Computed values

HSE06-D3(BJ)//r2SCAN+rVV10 predicts that tricarbonyl(trimethylenemethane)ruthenium adsorbed on a full inhibitor layer of methanesulfonic acid (bound by MeSO3H + NH2* → CH3SO3* + NH3; 3.4 per nm²) on amorphous Si₃N₄ with surface densities of 4.3 NH₂ and 4.3 NH per nm² (1.16 nm² cell) (remark: not checked against measurements; one patch of a glass that a learned potential made; the slab has a lower form) has a molecular E_ads, negative for exothermic adsorption of -0.68 eV. rev-vdW-DF2//r2SCAN+rVV10 gives (cyclopentadienyl)tris(dimethylamido)hafnium adsorbed on a full inhibitor layer of 1-hexyne (bound by BuCCH → C6H9* + ½ H2; 6.3 per nm²), less one molecule per cell, on clean ruthenium (0001) surface (1.57 nm² cell) (remark: not checked against measurements) a molecular E_ads, negative for exothermic adsorption of -0.52 eV. rev-vdW-DF2//r2SCAN+rVV10 predicts that methoxo(methyl)bis(methylcyclopentadienyl)hafnium adsorbed on a full inhibitor layer of pyridine (bound by pyridine → C5H4N* + ½ H2; 4.7 per nm²), less one molecule per cell, on clean tungsten (110) surface (1.48 nm² cell) (remark: not checked against measurements; the reference layer relaxed to a lower form) has a molecular E_ads, negative for exothermic adsorption of -0.87 eV. HSE06-D3(BJ)//r2SCAN+rVV10 predicts that MoO2Cl2 adsorbed on a full inhibitor layer of acetic acid (bound by AcOH + OH* → C2H3O2* + H2O; 0.7 per nm²) on methylated amorphous SiO2 (a model of SiOCH), with 2.8 Si-CH3 and 1.4 OH per nm² (1.45 nm² cell) (remark: not checked against measurements; one patch of a glass that a learned potential made; the slab may have a lower form) has a molecular E_ads, negative for exothermic adsorption of -0.65 eV.